When an O atom (bonded to 2 In and 1 Ga; to 2 In and 2 Ga without the defect; 3.07 Å from the defect) at interstitial H (charge -1; as a hydroxyl; nearest metals Ga at 2.4 Å, In at 2.5 Å, In at 2.7 Å, In at 2.7 Å and In at 2.8 Å) in amorphous In-Ga oxide (In:Ga = 2:1) is calculated with r2SCAN (remark: such values missed their lab check; a learned potential made the glass; metals trap two of the electrons, and in HSE06 such forms are almost never as stable as charge +1), the quadrupole coupling C_Q of ¹⁷O is 4.05 MHz and the field-gradient asymmetry η is 0.33.

We ran r²SCAN with semicore states on an O atom (bonded to 2 Ga and 1 Zn at 1.82 to 1.95 Å) in amorphous Ga-Zn-O with Ga:Zn = 2:1 (defect-free, quenched sample 5) (remark: such values missed their lab check; a learned potential made the glass) and found that its quadrupole coupling C_Q of ¹⁷O is 5.28 MHz.

When an O atom (bonded to 2 In and 2 Zn; 3.81 Å from the defect) at interstitial H (charge -1; as a hydroxyl; nearest metals Zn at 2.4 Å, Ga at 2.4 Å, In at 2.6 Å, In at 2.8 Å and Zn at 3.0 Å) in amorphous In-Ga-Zn oxide (In:Ga:Zn = 2:1:3) is calculated with LAK on r²SCAN geometries (remark: such values missed their lab check; a learned potential made the glass; metals trap two of the electrons, and in HSE06 such forms are almost never as stable as charge +1), the quadrupole coupling C_Q of ¹⁷O is -1.89 MHz.

We ran LAK on r²SCAN geometries on an O atom (bonded to 1 In and 3 Zn at 1.96 to 2.19 Å) in amorphous In-Zn oxide (In:Zn = 1:2) (defect-free, quenched sample 6) (remark: such values missed their lab check; a learned potential made the glass) and found that its quadrupole coupling C_Q of ¹⁷O is -1.87 MHz.

We ran LAK on r²SCAN geometries on an O atom (bonded to 3 In and 1 Ga; 2.97 Å from the defect) at an O vacancy with one H 4.4 Å away (charge -1; as H on metal; the missing O was bonded to 3 In; the metals nearest to the vacant site are In at 1.5 Å, In at 2.2 Å, Ga at 2.5 Å, In at 2.7 Å and In at 3.5 Å) in amorphous mixed oxide of indium, gallium and zinc in the atomic proportions 3:1:2 (remark: such values missed their lab check; a learned potential made the glass; it may ionize in a larger cell; metals trap two of the electrons, and in HSE06 such forms are almost never as stable as charge +1; includes a lasting rearrangement of the glass) and found that its quadrupole coupling C_Q of ¹⁷O is 2.51 MHz.

When an O atom (bonded to 2 In and 2 Ga at 2.01 to 2.39 Å) in amorphous mixed oxide of indium, gallium and zinc in the atomic proportions 2:3:1 (defect-free, quenched sample 8) is calculated with r²SCAN with semicore states (remark: such values missed their lab check; a learned potential made the glass; the sign means little, as η is near 1), the quadrupole coupling C_Q of ¹⁷O is 2.12 MHz.

We ran HSE06 on r²SCAN geometries on an O atom (bonded to 1 In and 3 Ga; 2.92 Å from the defect) at an O vacancy holding two H (charge +2; as one H on metal and a hydroxyl; the missing O was bonded to 1 In, 1 Ga and 1 Zn; nearest metals Ga at 2.0 Å, In at 2.2 Å, Zn at 2.2 Å, Ga at 3.2 Å and Ga at 3.8 Å) in amorphous In-Ga-Zn oxide (In:Ga:Zn = 1:4:1) (remark: such values missed their lab check; a learned potential made the glass) and found that its quadrupole coupling C_Q of ¹⁷O is 2.46 MHz.

We ran r²SCAN with semicore states on an O atom (bonded to 3 Ga at 1.87 to 1.94 Å) in amorphous Ga-Zn oxide (Ga:Zn = 5:1) (defect-free, quenched sample 8) (remark: such values missed their lab check; a learned potential made the glass) and found that its quadrupole coupling C_Q of ¹⁷O is 7.12 MHz.

When an O atom (bonded to 1 In, 1 Ga and 1 Zn; 2.86 Å from the defect) at an O vacancy with one H 2.9 Å away (charge -1; as H on metal; the missing O was bonded to 3 In; the metals nearest to the vacant site are In at 1.9 Å, In at 1.9 Å, In at 2.0 Å, Zn at 2.9 Å and Ga at 3.5 Å) in a-InGaZnO$_{4}$ (cooling rate 3 K/ps) is calculated with r2SCAN (remark: such values missed their lab check; a learned potential made the glass; metals trap two of the electrons, and in HSE06 such forms are almost never as stable as charge +1; includes a lasting rearrangement of the glass), the quadrupole coupling C_Q of ¹⁷O is 4.99 MHz and the field-gradient asymmetry η is 0.59.

When an O atom (bonded to 1 Ga and 3 Zn; 3.58 Å from the defect) at an O vacancy (charge +2; the missing O was bonded to 1 Ga and 3 Zn; nearest metals Zn at 2.0 Å, Zn at 2.4 Å, Zn at 2.6 Å, Ga at 2.6 Å and Zn at 3.0 Å) in amorphous Ga-Zn-O with Ga:Zn = 1:5 is calculated with r2SCAN (remark: such values missed their lab check; a learned potential made the glass), the quadrupole coupling C_Q of ¹⁷O is 3.78 MHz and the field-gradient asymmetry η is 0.40.

We ran LAK on r²SCAN geometries on an O atom (bonded to 2 In and 2 Zn; 2.94 Å from the defect) at interstitial H (charge -1; as H on metal; nearest metals Zn at 1.6 Å, In at 2.6 Å, Zn at 2.7 Å, Ga at 3.1 Å and Zn at 3.1 Å) in amorphous mixed oxide of indium, gallium and zinc in the atomic proportions 5:1:6 (remark: such values missed their lab check; a learned potential made the glass; usually not the lowest form at this charge; includes a lasting rearrangement of the glass) and found that its quadrupole coupling C_Q of ¹⁷O is 2.64 MHz.

We ran HSE06 on r²SCAN geometries on an O atom (bonded to 1 Ga and 3 Zn; 3.00 Å from the defect) at interstitial H (charge -1; as a hydroxyl; nearest metals Zn at 2.3 Å, Zn at 2.5 Å, Zn at 2.5 Å, Zn at 2.6 Å and Zn at 2.9 Å) in amorphous mixed oxide of indium, gallium and zinc in the atomic proportions 1:1:4 (remark: such values missed their lab check; a learned potential made the glass; metals trap two of the electrons, and in HSE06 such forms are almost never as stable as charge +1; includes a lasting rearrangement of the glass) and found that its quadrupole coupling C_Q of ¹⁷O is 2.89 MHz.

We ran r2SCAN on an O atom (bonded to 1 Ga and 2 Zn; 2.36 Å from the defect) at interstitial H (charge -1; as a hydroxyl; nearest metals Zn at 2.4 Å, Zn at 2.4 Å, Zn at 2.6 Å, Zn at 2.7 Å and Zn at 3.2 Å) in amorphous Ga-Zn-O with Ga:Zn = 1:1 (remark: such values missed their lab check; a learned potential made the glass; metals trap two of the electrons; includes a lasting rearrangement of the glass) and found that its quadrupole coupling C_Q of ¹⁷O is 4.57 MHz and its field-gradient asymmetry η is 0.64.

When an O atom (bonded to 2 Ga and 2 Zn; 3.51 Å from the defect) at interstitial H (charge -1; as a hydroxyl; nearest metals Ga at 2.4 Å, Zn at 2.5 Å, In at 2.6 Å, Zn at 2.8 Å and Zn at 2.8 Å) in amorphous In-Ga-Zn oxide (In:Ga:Zn = 1:3:2) is calculated with r2SCAN (remark: such values missed their lab check; a learned potential made the glass; metals trap two of the electrons, and in HSE06 such forms are almost never as stable as charge +1), the quadrupole coupling C_Q of ¹⁷O is 1.94 MHz and the field-gradient asymmetry η is 0.81.

When an O atom (neighbours Zn at 1.97 Å (which has 4 O), In at 2.04 Å (4 O), In at 2.10 Å (6 O); 2.36 Å from the defect) at interstitial H (charge -1; as H on metal; nearest metals Zn at 1.6 Å, Zn at 1.7 Å, Zn at 2.0 Å, Zn at 2.6 Å and Zn at 3.4 Å) in amorphous In-Zn-O with In:Zn = 1:3 is calculated with r2SCAN (remark: such values missed their lab check; a learned potential made the glass; usually not the lowest form at this charge), the quadrupole coupling C_Q of ¹⁷O is 4.87 MHz and the field-gradient asymmetry η is 0.34.

We ran HSE06 on r²SCAN geometries on an O atom (bonded to 3 In; 2.95 Å from the defect) at interstitial H (charge -1; as H on metal; nearest metals Ga at 1.8 Å, In at 1.9 Å, In at 3.0 Å, In at 3.6 Å and In at 3.7 Å) in amorphous In-Ga-O with In:Ga = 1:1 (remark: such values missed their lab check; a learned potential made the glass; usually not the lowest form at this charge; includes a lasting rearrangement of the glass) and found that its quadrupole coupling C_Q of ¹⁷O is -4.18 MHz.

When an O atom (bonded to 2 In and 1 Ga; 2.95 Å from the defect) at an O vacancy holding one H (charge +1; as H on metal; the missing O was bonded to 2 In, 1 Ga and 1 Zn; nearest metals Ga at 1.7 Å, In at 2.2 Å, In at 2.3 Å, Zn at 2.7 Å and Ga at 3.2 Å) in amorphous mixed oxide of indium, gallium and zinc in the atomic proportions 3:1:1 is calculated with HSE06 on r²SCAN geometries (remark: such values missed their lab check; a learned potential made the glass; includes a lasting rearrangement of the glass), the quadrupole coupling C_Q of ¹⁷O is 5.31 MHz.

When an O atom (bonded to 3 In and 1 Ga; 3.06 Å from the defect) at interstitial H (charge -1; as H on metal; nearest metals Ga at 1.7 Å, In at 1.9 Å, Ga at 3.1 Å, Ga at 3.2 Å and In at 3.2 Å) in amorphous In-Ga oxide (In:Ga = 1:2) is calculated with LAK on r²SCAN geometries (remark: such values missed their lab check; a learned potential made the glass; usually not the lowest form at this charge; includes a lasting rearrangement of the glass), the quadrupole coupling C_Q of ¹⁷O is -1.02 MHz.

We ran HSE06 on r²SCAN geometries on an O atom (bonded to 2 Ga and 1 Zn; 3.23 Å from the defect) at an O vacancy holding two H (charge 0; as two H on metals; the missing O was bonded to 1 Ga and 3 Zn; nearest metals Ga at 1.8 Å, Zn at 2.1 Å, Zn at 2.2 Å, Zn at 3.1 Å and Zn at 3.2 Å) in amorphous Ga-Zn oxide (Ga:Zn = 1:2) (remark: such values missed their lab check; a learned potential made the glass; includes a lasting rearrangement of the glass) and found that its quadrupole coupling C_Q of ¹⁷O is 5.56 MHz.

When an O atom (bonded to 3 Ga; 2.98 Å from the defect) at interstitial H (charge -1; as a hydroxyl; nearest metals Ga at 2.4 Å, Ga at 2.7 Å, In at 2.7 Å, Ga at 2.8 Å and In at 3.2 Å) in amorphous In-Ga-O with In:Ga = 1:5 is calculated with LAK on r²SCAN geometries (remark: such values missed their lab check; a learned potential made the glass; it may ionize in a larger cell; metals trap two of the electrons, and in HSE06 such forms are almost never as stable as charge +1), the quadrupole coupling C_Q of ¹⁷O is 4.05 MHz.

We ran LAK on r²SCAN geometries on an O atom (bonded to 3 Ga; 2.94 Å from the defect) at interstitial H (charge +1; as a hydroxyl; nearest metals Ga at 2.4 Å, Ga at 2.5 Å, Ga at 3.0 Å, Ga at 3.1 Å and Ga at 3.2 Å) in amorphous Ga$_{2}$O$_{3}$ (remark: such values missed their lab check; a learned potential made the glass) and found that its quadrupole coupling C_Q of ¹⁷O is 5.22 MHz.

We ran r2SCAN on an O atom (bonded to 1 Ga and 2 Zn; 3.33 Å from the defect) at interstitial H (charge +1; as a hydroxyl; nearest metals Zn at 2.4 Å, Zn at 2.6 Å, Zn at 2.8 Å, Ga at 2.9 Å and In at 3.0 Å) in amorphous mixed oxide of indium, gallium and zinc in the atomic proportions 1:1:2 (remark: such values missed their lab check; a learned potential made the glass; includes a lasting rearrangement of the glass) and found that its quadrupole coupling C_Q of ¹⁷O is 4.95 MHz and its field-gradient asymmetry η is 0.26.

We ran r²SCAN with semicore states on an O atom (bonded to 1 In, 1 Ga and 1 Zn at 1.80 to 2.20 Å) in amorphous In-Ga-Zn oxide (In:Ga:Zn = 1:3:6) (defect-free, quenched sample 8) (remark: such values missed their lab check; a learned potential made the glass) and found that its quadrupole coupling C_Q of ¹⁷O is 3.27 MHz.

When an O atom (bonded to 3 In and 1 Ga at 1.88 to 2.57 Å) in amorphous mixed oxide of indium, gallium and zinc in the atomic proportions 4:1:1 (defect-free, quenched sample 5) is calculated with LAK on r²SCAN geometries (remark: such values missed their lab check; a learned potential made the glass), the quadrupole coupling C_Q of ¹⁷O is -3.06 MHz.

When an O atom (bonded to 4 In; 3.92 Å from the defect) at an O vacancy holding two H (charge 0; as two H on metals; the missing O was bonded to 3 In; nearest metals In at 1.8 Å, In at 2.3 Å, In at 2.4 Å, In at 3.1 Å and In at 3.3 Å) in amorphous In-Zn-O with In:Zn = 5:1 is calculated with r2SCAN (remark: such values missed their lab check; a learned potential made the glass), the quadrupole coupling C_Q of ¹⁷O is 2.92 MHz and the field-gradient asymmetry η is 0.53.

When an O atom (bonded to 2 In and 2 Ga at 1.94 to 2.29 Å) in amorphous mixed oxide of indium, gallium and zinc in the atomic proportions 3:2:1 (defect-free, quenched sample 5) is calculated with r²SCAN with semicore states (remark: such values missed their lab check; a learned potential made the glass), the quadrupole coupling C_Q of ¹⁷O is -2.23 MHz.

When an O atom (bonded to 2 In and 2 Zn; to 1 In and 2 Zn without the defect; 3.68 Å from the defect) at interstitial H (charge +1; as a hydroxyl; nearest metals Zn at 2.5 Å, In at 2.6 Å, In at 2.6 Å, In at 2.7 Å and In at 3.1 Å) in amorphous In-Zn oxide (In:Zn = 1:1) is calculated with r2SCAN (remark: such values missed their lab check; a learned potential made the glass; includes a lasting rearrangement of the glass), the quadrupole coupling C_Q of ¹⁷O is -2.24 MHz and the field-gradient asymmetry η is 0.62.

We ran HSE06 on r²SCAN geometries on an O atom (neighbours In at 2.12 Å (which has 5 O), In at 2.13 Å (5 O), In at 2.42 Å (5 O), In at 2.49 Å (6 O); 2.44 Å from the defect) at an O vacancy (charge +2; the missing O was bonded to 4 In; nearest metals In at 2.4 Å, In at 2.4 Å, In at 2.7 Å, In at 2.9 Å and Zn at 3.6 Å) in amorphous In-Zn-O with In:Zn = 2:1 (remark: such values missed their lab check; a learned potential made the glass) and found that its quadrupole coupling C_Q of ¹⁷O is 4.93 MHz and its field-gradient asymmetry η is 0.21.

We ran LAK on r²SCAN geometries on an O atom (bonded to 2 In and 1 Ga; 3.51 Å from the defect) at an O vacancy with one H 2.3 Å away (charge -1; as H on metal; the missing O was bonded to 1 In and 2 Ga; the metals nearest to the vacant site are Ga at 1.7 Å, In at 1.7 Å, Ga at 2.2 Å, Zn at 3.2 Å and In at 3.2 Å) in amorphous In-Ga-Zn oxide (In:Ga:Zn = 2:1:1) (remark: such values missed their lab check; a learned potential made the glass; it may ionize in a larger cell; metals trap two of the electrons, and in HSE06 such forms are almost never as stable as charge +1) and found that its quadrupole coupling C_Q of ¹⁷O is 4.87 MHz.

We ran HSE06 on r²SCAN geometries on an O atom (bonded to 4 In; 3.93 Å from the defect) at interstitial H (charge -1; as H on metal; nearest metals In at 1.7 Å, In at 2.0 Å, In at 3.0 Å, In at 3.3 Å and In at 3.4 Å) in amorphous In-Ga oxide (In:Ga = 3:1) (remark: such values missed their lab check; a learned potential made the glass; usually not the lowest form at this charge) and found that its quadrupole coupling C_Q of ¹⁷O is -3.24 MHz.

We ran LAK on r²SCAN geometries on an O atom (bonded to 4 Zn; 3.23 Å from the defect) at interstitial H (charge +1; as a hydroxyl; nearest metals Zn at 2.2 Å, Zn at 2.3 Å, Zn at 2.5 Å, Zn at 2.8 Å and Zn at 2.9 Å) in amorphous In-Zn-O with In:Zn = 1:5 (remark: such values missed their lab check; a learned potential made the glass) and found that its quadrupole coupling C_Q of ¹⁷O is -1.63 MHz.